First-principles data

r²SCAN run on D022 VPt3 (I4/mmm) finished: unscreened plasma energy of free electrons = 4.58 eV, least unscreened plasma energy over polarisations = 3.98 eV, sunlight absorbed by an opaque piece = 34 %, daylight through a 10 nm film = 11 %, width of hyperbolic range = 0.00 eV, mean interband ε2 from 800 to 2500 nm = 57
r²SCAN run on CuZr6Sb2 (P-62m, No. 189) finished: unscreened plasma energy of free electrons = 2.83 eV, least unscreened plasma energy over polarisations = 1.74 eV, lowest plasmon = 16.86 eV, sunlight absorbed by an opaque piece = 47 %, daylight through a 10 nm film = 23 %, width of hyperbolic range = 0.00 eV
r2SCAN+rVV10 run on RhMnTe4 (P2/m, No. 10) (remark: metallic, and in good metals electrons carry most of the heat) finished: bulk over shear modulus = 2.39, longitudinal sound speed = 3.09 km/s, transverse sound speed = 1.60 km/s, mean sound speed = 1.79 km/s, Debye temperature = 182 K, minimum lattice thermal conductivity = 0.41 W/(m K)
r2SCAN + spin-orbit coupling run on RbKPdCl4 (Pmmm) finished: valence spin splitting = 0.00 meV, valence spin splitting coefficient α = 0.00 eV Å, conduction spin splitting = 0.00 meV, conduction spin splitting coefficient α = 0.00 eV Å
r²SCAN run on RuCePO (P4/nmm, No. 129) finished: mean interband ε2 from 800 to 2500 nm = 17
r2SCAN+rVV10 run on NH3SO3 (Pbca, No. 61) finished: mean Bader basin volume (N) = 12.0 Å³, mean Bader basin volume (H) = 2.3 Å³, mean Bader basin volume (S) = 4.2 Å³, mean Bader basin volume (O) = 16.5 Å³
r²SCAN run on HfPtAu (I4mm) finished: absorption of a small sphere in water (400 to 700 nm) = 8.1 μm²/μm³, absorption of a small sphere in water (700 to 1350 nm) = 7.0 μm²/μm³
r²SCAN run on Hf2GeN (P63/mmc, No. 194) finished: mean Bader charge (Hf) = 1.62 e, mean Bader charge (Ge) = -1.24 e, mean Bader charge (N) = -2.00 e
r2SCAN + spin-orbit coupling run on NaFr2AsBr6 (Fm-3m, No. 225) finished: valence spin splitting = 0.00 meV, valence spin splitting coefficient α = 0.00 eV Å, conduction spin splitting = 0.00 meV, conduction spin splitting coefficient α = 0.00 eV Å
HSE run on CuZn3O9P2 (C2/m, No. 12) finished: theoretical band gap = 3.5 eV
r²SCAN run on Ni4TaP2 (P42/mnm, No. 136) finished: states at the Fermi level per eV per atom of its element (Ta 5d) = 1.02, states at the Fermi level per eV per atom of its element (Ni 3d) = 0.67, states at the Fermi level per eV per atom of its element (P 3p) = 0.17
r2SCAN+rVV10 run on IrLa5S4 (I4/mmm, No. 139) finished: plasma frequency = 3.25 eV, rms Fermi velocity = 3.97 ×10⁵ m/s, resistivity times mean free path = 21.0 ×10⁻¹⁶ Ω m², lowest plasma frequency = 2.46 eV, highest plasma frequency = 3.58 eV, resistivity times mean free path along best axis = 17.8 ×10⁻¹⁶ Ω m²
r2SCAN+rVV10 run on TlNaCsSb (R3m, No. 160) finished: hole mass (in the ab plane) = 0.59 m_e, hole mass (along c) = 1.2 m_e
r²SCAN run on Ni13Co16 (I-43m, No. 217) finished: electrons per atom (filled shells, Co 3d) = 7.7, band centre from the Fermi level (filled shells, Co 3d) = -3.05 eV, electrons per atom (filled shells, Ni 3d) = 8.8, band centre from the Fermi level (filled shells, Ni 3d) = -2.37 eV
r²SCAN run on PtCa2Ge3 (P6/mmm, No. 191) finished: colour CIELAB (L*) = 73, colour CIELAB (a*) = -6, colour CIELAB (b*) = 0.00, colour CIELAB (C*) = 6
r²SCAN run on Gd2(C2O4)(HPO3)2·4H2O (P-1, No. 2) finished: mean Bader charge (Gd) = 2.31 e, mean Bader charge (H) = 0.39 e, mean Bader charge (C) = 1.76 e, mean Bader charge (P) = 3.67 e, mean Bader charge (O) = -1.38 e
r²SCAN run on Nb3Ti3Ge2 (R32, No. 155) finished: states at the Fermi level = 1.17 per eV per atom
r²SCAN run on Ru5Ta2B2P (P4/mbm, No. 127) finished: interband ε2 (0.5 eV) = 15, interband ε2 (0.75 eV) = 6.8, interband ε2 (1 eV) = 15, interband ε2 (1.25 eV) = 21, interband ε2 (1.5 eV) = 21, interband ε2 (2 eV) = 25
r2SCAN + spin-orbit coupling run on AlInHgTe2Se2 (P1, No. 1) finished: valence spin splitting = 9 meV, valence spin splitting coefficient α = 0.28 eV Å, conduction spin splitting = 8 meV, conduction spin splitting coefficient α = 0.42 eV Å
r²SCAN run on Ru2SmSi2 (I4/mmm, No. 139) finished: mean Bader basin volume (Sm) = 17.5 Å³, mean Bader basin volume (Ru) = 19.3 Å³, mean Bader basin volume (Si) = 14.3 Å³
r²SCAN run on KAuS2O8 (C2/c, No. 15) finished: electron density of states mass = 9.7 m_e, effective density of conduction states at 300 K = 7.6e+20 per cm³, distance to the next conduction band = 0.21 eV, hole mass = 5.2 m_e, hole density of states mass = 6.9 m_e, effective density of valence states at 300 K = 4.5e+20 per cm³
r2SCAN+rVV10 run on Cs3TlCa2Br9 (P-3m1) finished: electron effective mass = 3.70 m_e
r2SCAN+rVV10 run on C5H2N4 (Pca21, No. 29) finished: bulk over shear modulus = 2.48, longitudinal sound speed = 4.40 km/s, transverse sound speed = 2.25 km/s, mean sound speed = 2.52 km/s, Debye temperature = 331 K, minimum lattice thermal conductivity = 0.96 W/(m K)
r²SCAN run on ScNi8P2 (C2/m) finished: absorption of a small sphere in water (400 to 700 nm) = 19 μm²/μm³, absorption of a small sphere in water (700 to 1350 nm) = 4.6 μm²/μm³
r²SCAN run on SnZn8Mg3 (P3m1, No. 156) (remark: metallic, and in good metals electrons carry most of the heat) finished: bulk over shear modulus = 3.12, longitudinal sound speed = 4.17 km/s, transverse sound speed = 1.98 km/s, mean sound speed = 2.22 km/s, Debye temperature = 259 K, minimum lattice thermal conductivity = 0.69 W/(m K)
r²SCAN run on In8RhY2 (P4/mmm, No. 123) finished: resistivity times mean free path along worst axis = 28.3 ×10⁻¹⁶ Ω m²
r2SCAN+U run on KNiPaO4 (Imma) finished: sizes of spin moments (with spin-orbit coupling, Ni) = 1.69 μB
r2SCAN+rVV10 run on Cs2ZnC2O6 (R-3m, No. 166) finished: formation energy = -1.7 eV/atom
r2SCAN+U+rVV10 shifted to the HSE06 gap run on TiIBr (Pmn21, No. 31) finished: refractive index at 589 nm (along a) = 2.22, refractive index at 589 nm (along b) = 2.16, refractive index at 589 nm (along c) = 2.07
r²SCAN run on Hg2B12H12 (P21/c) finished: energy above hull = 0.0 meV/atom, cohesive energy = 4.11 eV/atom, density = 3.24 g/cm³, formation energy with spin-orbit coupling = -0.134 eV/atom
r²SCAN run on V5Zn2C3 (R-3m) finished: electrons per atom (filled shells, V 3d) = 3.9, band centre from the Fermi level (filled shells, V 3d) = -2.67 eV, electrons per atom (filled shells, Zn 3d) = 9.9, band centre from the Fermi level (filled shells, Zn 3d) = -6.89 eV, electrons per atom (filled shells, C 2p) = 3.3, band centre from the Fermi level (filled shells, C 2p) = -4.63 eV
r²SCAN run on Rb2Cr2O7 (P-1) finished: distance to the next valence band = 0.01 eV